First-principles data

ZrCoRhGa (space group F$\bar{4}$3m) by r2SCAN => per-atom electron population of the occupied Zr(4d) states 3.1, barycentre of the filled part of the Zr 4d band referenced to the Fermi energy -2.89 eV, per-atom electron population of the occupied Co(3d) states 7.8, barycentre of the filled part of the Co 3d band referenced to the Fermi energy -2.17 eV, per-atom electron population of the occupied Rh(4d) states 8.3, barycentre of the filled part of the Rh 4d band referenced to the Fermi energy -3.05 eV
Nb$_{3}$Fe$_{8}$Sn (space group P3m1) by r2SCAN => magnitude of m$_{s}$(Fe) with SOC 2.54 μ_B, total spin mag. moment incl. SO coupling 17.13 μB per formula unit
Ag2PuBr6 (space group P21/c) by r²SCAN+rVV10 => depth of the other spin channel's band edge below the valence band maximum 0.12 eV, onset of opposite-spin states above the bottom of the conduction band 1.40 eV
Re$_{3}$Se$_{4}$Cl (space group P$\bar{1}$) by r²SCAN+rVV10 => band gap pressure coefficient -85.1 meV/GPa, calculated slope of E$_{g}$ versus the natural logarithm of volume 2.60 eV, calculated V(∂E$_{g}$^dir/∂V) 2.41 eV, incompressibility K 30.6 GPa